Task: estimate the r2SCAN+rVV10 result for (Cl3)(AsF6) [P21/c].
Answer: valence-band separation E_v1 − E_v2 0.00 eV